Calculated properties

* GaAl2B2P5 [R3m, No. 160]: TPSS orientationally averaged effective hole mass (harmonic average) 0.361 m₀
* GeHfO4 [Cmmm, No. 65]: PBEsol electron effective mass 0.33 m₀
* gold copper aluminum telluride (AuCuAl2Te4) [I-42m, No. 121]: r2SCAN computed VBM–CBM gap 0.81 eV
* intermetallic Zr2TiAg [P4/mmm, No. 123]: PET-MAD-S 1.6 (machine-learned potential) (remark: doubtful: it relaxed to a cell whose proportions differ from the given one's by over 8%) heat of formation -0.01 eV/atom
* SrI2 [R-3m]: r2SCAN+rVV10 lowest Γ-point phonon frequency excluding acoustic modes (imaginary reported as negative) 71.46 1/cm, directionally averaged lattice thermal conductivity κ_L at 300 K 1.010 W/(m K), phonon thermal conductivity perpendicular to the c-axis at 300 K 1.277 W/(m K), c-axis lattice thermal conductivity at 300 K 0.477 W/(m K), Tr(κ_L)/3 at 300 K with zero isotopic mass variance 1.011 W/(m K)
* Zr2Si2TeSe [P4mm, No. 99], under biaxial strain of -1% in the (110) plane: PBEsol volume per atom 19.2 Å³ per atom
* Sn7Ge3PbSi [P3m1], at 3 GPa: PBEsol volume per atom 29.2 Å³ per atom
* LaCN2Br [P21/m, No. 11], with the lattice vectors of LaCN2Cl: PBEsol static dielectric constant κ 12.7
* Ga5Al2SbAs6 [R3m], +3% uniaxial strain along [11-20]: PBEsol cell length a 4.054 angstrom, c-axis lattice parameter 69.15 angstrom, volumetric mass density 4.837 g/cm3, mean nearest-neighbour (NN) spacing 2.465 angstrom, shortest Sb–neighbor distance in the first coordination shell 2.569 angstrom, maximum first-shell Sb–neighbour separation r_max 2.641 angstrom
* GaAl4P2As3 [I-4m2, No. 119], +0.75% [110] uniaxial strain: r2SCAN static dielectric constant κ 10.4
* intermetallic HfTiRu2 [Fm-3m, No. 225], under biaxial strain of +1.2% in the (001) plane: PBEsol volume per atom 15.6 Å³ per atom
* lanthanum titanium oxide (La4Ti3O12) [R-3, No. 148], under biaxial strain of +2.4% in the (11-20) plane: PBEsol lowest Γ-point phonon frequency excluding acoustic modes (imaginary reported as negative) 56.43 1/cm, mean electronic dielectric constant ε_∞ 6.052, isotropically averaged refractive index n(λ → ∞) 2.460
* titanium tungsten aluminum carbide (Ti3W3Al2C4) [P-3m1, No. 164]: PBEsol C33 352.9 GPa, C44 149.6 GPa, ν_H 0.234, aggregate compressional wave velocity V_P 6.563 km s⁻¹, S-wave velocity of the polycrystalline material 3.868 km s⁻¹, Θ_D (elastic) 552.8 K
* zinc-blende gallium antimonide [F-43m, No. 216], under biaxial strain of +1.6% in the (111) plane: r2SCAN computed VBM–CBM gap 0.16 eV; vs lab value: unstrained GaSb (zincblende, F-43m): band gap 0.67 eV (300 K)
* intermetallic Al5Sn [Cmmm, No. 65]: r2SCAN volumetric mass density 3.944 g/cm3, mean nearest-neighbour (NN) spacing 2.816 angstrom, cell length a 4.185 angstrom, b-axis lattice constant 12.71 angstrom, c-axis lattice parameter 4.015 angstrom, average distance from the Sn site to its 12 nearest neighbors 2.981 angstrom
* intermetallic Pt2Mg3In [Pn-3m, No. 224]: PBEsol heat of formation -0.56 eV/atom
* Si7C [P-4m2, No. 115]: GFN1-xTB (tight binding) DOS within ~0.2 eV of E_F 0.041 states/eV per atom
* scandium hafnium nitride (Sc2HfN2) [R-3m, No. 166]: r2SCAN+D3(BJ) DOS within ~0.2 eV of E_F 0.519 states/eV per atom
* lanthanum scandium gold oxide (LaScAu2O6) [P2/m, No. 10]: SevenNet-0 (machine-learned potential) Voigt–Reuss–Hill shear modulus 26.82 GPa, Young's modulus E in the Hill approximation 74.04 GPa, ν_H 0.380, aggregate compressional wave velocity V_P 4.300 km s⁻¹, S-wave velocity of the polycrystalline material 1.890 km s⁻¹, Θ_D (elastic) 258.2 K
* intermetallic NbCu2Al [P4mm, No. 99]: rSCAN volume per atom 13.9 Å³ per atom
* ZrTiGe2O8 [C222, No. 21]: r2SCAN volume per atom 11.7 Å³ per atom
* NiSiO3 [R-3]: r2SCAN+rVV10 largest on-site spin moment 1.679 μB
* Mg2CdSe2Te [Cmc21, No. 36], -1% [100] uniaxial strain: PET-OMat-S (machine-learned potential) strain energy 0.399 meV/atom, uniaxial tensile stress (negative in compression) -0.440 GPa
* W3Pd [Pm-3n]: PBEsol lowest Γ-point phonon frequency excluding acoustic modes (imaginary reported as negative) 98.62 1/cm